DFT-PBEsol run on SrAl2P2 (P63/mmc) finished: formation energy = -0.72 eV/atom
r2SCAN+D3(BJ) run on As₂OSe₂ (P2₁) finished: formation energy = -0.48 eV/atom
DFT-PBEsol run on Fr₂Rb₆TeSe₃ (Fmm2) finished: formation energy = -1.01 eV/atom
DFT-PBEsol run on Ni2GeSi (Pmc21) finished: formation energy = -0.47 eV/atom
DFT-r2SCAN run on CaInVF₆ (P312) finished: formation energy = -3.21 eV/atom
rVV10 run on W2Te3Se (Cm) finished: formation energy = -0.08 eV/atom
DFT-r2SCAN run on Au₂HgGeTe₄ (I4̄2m) finished: formation energy = -0.07 eV/atom
WC run on Nb₂IrZn (P4/mmm) finished: formation energy = -0.29 eV/atom
MACE-MPA-0 (machine-learned potential) run on Hf₄N (Cmmm) finished: formation energy = -0.76 eV/atom
TM run on TaCu3 (P4/mmm) finished: formation energy = 0.37 eV/atom
DFT-HSE06 run on Cr₃C (Immm) finished: formation energy = 0.91 eV/atom
DFT-HSE06 run on Mo₃Al₅ (Fmm2) finished: formation energy = -0.17 eV/atom
DFT-PBEsol run on Y2Se3 (C2/c) finished: formation energy = -1.88 eV/atom
DFT-PBEsol run on LaAuSi (P63mc) finished: formation energy = -0.88 eV/atom
r2SCAN+SOC run on VNb₃C₂N₂ (P4/mmm) finished: formation energy = -0.87 eV/atom
rVV10 run on MoGaO₃ (P2₁/m) (remark: not the ground state; doubtful: it includes the strain energy of another functional's geometry) finished: formation energy = -1.62 eV/atom